Calculated properties

Formula & Space group & Method & Result \\
\hline
CrPd$_9$Ga$_2$ & P4/mmm & r²SCAN & average Bader volume of Cr 10.6 Å3; average Bader volume of Pd 15.7 Å3; average Bader volume of Ga 12.0 Å3 \\
Ca$_2$MnPt$_4$Ga$_3$ & P-4m2 & r²SCAN & average Bader volume of Ca 13.5 Å3; average Bader volume of Mn 13.0 Å3; average Bader volume of Pt 25.5 Å3; average Bader volume of Ga 14.8 Å3 \\
Rb$_2$NiCl$_7$ & C2/c & r²SCAN+U+rVV10 & average Bader volume of Rb 28.5 Å3; average Bader volume of Ni 10.2 Å3; average Bader volume of Cl 29.6 Å3 \\
CaY2Si3O10 & P-1 & r²SCAN & average Bader volume of Ca 12.2 Å3; average Bader volume of Y 12.5 Å3; average Bader volume of Si 2.8 Å3; average Bader volume of O 15.4 Å3 \\
Mg$_4$Pd$_5$Al & P4/mmm & r²SCAN & average Bader volume of Mg 5.6 Å3; average Bader volume of Pd 25.1 Å3; average Bader volume of Al 6.3 Å3 \\
TaIrSe4 & Cm & r²SCAN+rVV10 & average Bader volume of Ir 16.7 Å3; average Bader volume of Ta 12.7 Å3; average Bader volume of Se 25.7 Å3 \\
C$_4$H$_5$O$_2$N$_3$ & P2$_1$ & r²SCAN+rVV10 & average Bader volume of C 7.6 Å3; average Bader volume of H 3.1 Å3; average Bader volume of O 16.5 Å3; average Bader volume of N 13.2 Å3 \\
ZrPd$_9$Bi$_2$ & P4/mmm & r²SCAN & average Bader volume of Zr 12.4 Å3; average Bader volume of Pd 16.8 Å3; average Bader volume of Bi 19.1 Å3 \\
C11H16Cu3N6OS3 & P-1 & r²SCAN+rVV10 & average Bader volume of Cu 13.4 Å3; average Bader volume of C 9.1 Å3; average Bader volume of O 13.6 Å3; average Bader volume of N 14.5 Å3; average Bader volume of H 6.6 Å3; average Bader volume of S 27.2 Å3 \\
Bi$_2$Sb$_3$ & Cm & r²SCAN+rVV10 & average Bader volume of Bi 31.9 Å3; average Bader volume of Sb 33.2 Å3 \\
ZrTa(PO$_4$)$_3$ & R3c & r²SCAN & average Bader volume of Zr 9.9 Å3; average Bader volume of Ta 9.0 Å3; average Bader volume of P 2.7 Å3; average Bader volume of O 16.8 Å3 \\
Fr$_2$TlSbBr$_6$ & Fm-3m & r²SCAN+rVV10 & average Bader volume of Fr 48.9 Å3; average Bader volume of Tl 28.1 Å3; average Bader volume of Sb 19.9 Å3; average Bader volume of Br 41.9 Å3 \\
Ca$_2$NbN$_3$ & C2/c & r²SCAN & average Bader volume of Ca 11.7 Å3; average Bader volume of Nb 11.3 Å3; average Bader volume of N 15.8 Å3 \\
Ti$_3$Fe$_8$In & R3m & r²SCAN & average Bader volume of Ti 11.0 Å3; average Bader volume of Fe 14.0 Å3; average Bader volume of In 17.7 Å3 \\
IrHCl4 & C2/c & r²SCAN+rVV10 & average Bader volume of Ir 14.9 Å3; average Bader volume of H 2.7 Å3; average Bader volume of Cl 26.2 Å3 \\
CsTlTe & C2/m & r²SCAN+rVV10 & average Bader volume of Cs 41.8 Å3; average Bader volume of Tl 37.0 Å3; average Bader volume of Te 53.4 Å3 \\
La$_3$Rh$_2$(CN)$_2$N & I4/mmm & r²SCAN & average Bader volume of La 19.5 Å3; average Bader volume of Rh 14.7 Å3; average Bader volume of C 7.4 Å3; average Bader volume of N 14.3 Å3 \\
MgZrAuIn & Pmmm & r²SCAN & average Bader volume of Mg 6.4 Å3; average Bader volume of Zr 16.7 Å3; average Bader volume of Au 30.5 Å3; average Bader volume of In 26.8 Å3 \\
UPdIn & P-62m & r²SCAN & average Bader volume of U 22.9 Å3; average Bader volume of Pd 22.8 Å3; average Bader volume of In 21.8 Å3 \\
RbBiCl$_{14}$ & P1 & r²SCAN+rVV10 & average Bader volume of Rb 28.9 Å3; average Bader volume of Bi 22.3 Å3; average Bader volume of Cl 28.9 Å3 \\
LaPt$_2$GaAl & I-4m2 & r²SCAN & average Bader volume of La 21.2 Å3; average Bader volume of Pt 28.0 Å3; average Bader volume of Ga 14.2 Å3; average Bader volume of Al 7.4 Å3 \\
Ba$_3$Ag$_3$In$_8$ & C2/m & r²SCAN & average Bader volume of Ba 27.7 Å3; average Bader volume of Ag 26.0 Å3; average Bader volume of In 28.4 Å3 \\
Fe7GaN2 & Fm-3m & r²SCAN & average Bader volume of Fe 11.2 Å3; average Bader volume of Ga 14.6 Å3; average Bader volume of N 8.3 Å3 \\
La$_4$Ni$_3$Bi$_8$ & P-4m2 & r²SCAN+rVV10 & average Bader volume of La 23.5 Å3; average Bader volume of Ni 15.6 Å3; average Bader volume of Bi 33.9 Å3 \\
SrY$_3$Ir$_8$ & R3m & r²SCAN & average Bader volume of Sr 15.2 Å3; average Bader volume of Y 14.1 Å3; average Bader volume of Ir 20.0 Å3 \\
Rb4SnBr6 & R-3c & r²SCAN+rVV10 & average Bader volume of Rb 28.8 Å3; average Bader volume of Sn 22.8 Å3; average Bader volume of Br 42.6 Å3 \\
Sr$_3$RhCmO$_6$ & R-3c & r²SCAN & average Bader volume of Sr 16.2 Å3; average Bader volume of Rh 11.5 Å3; average Bader volume of Cm 17.9 Å3; average Bader volume of O 13.6 Å3 \\
Na$_5$LiNi$_2$(CO$_3$)$_2$(PO$_4$)$_2$ & Pm & r²SCAN+U & average Bader volume of Na 8.2 Å3; average Bader volume of Li 3.7 Å3; average Bader volume of Ni 9.4 Å3; average Bader volume of C 3.5 Å3; average Bader volume of P 2.8 Å3; average Bader volume of O 15.4 Å3 \\
SrMgAu$_2$In & I-4m2 & r²SCAN & average Bader volume of Sr 20.1 Å3; average Bader volume of Mg 7.4 Å3; average Bader volume of Au 34.0 Å3; average Bader volume of In 25.2 Å3 \\
La$_6$Pt$_5$ & C2/m & r²SCAN & average Bader volume of La 25.9 Å3; average Bader volume of Pt 33.8 Å3 \\
Ba$_3$Nb$_2$O$_2$(PO$_4$)$_4$ & P-1 & r²SCAN & average Bader volume of Ba 25.5 Å3; average Bader volume of Nb 9.1 Å3; average Bader volume of P 2.8 Å3; average Bader volume of O 16.7 Å3 \\
Mg$_3$Rh$_5$P$_2$ & P4/mbm & r²SCAN & average Bader volume of Mg 5.6 Å3; average Bader volume of Rh 20.9 Å3; average Bader volume of P 13.1 Å3 \\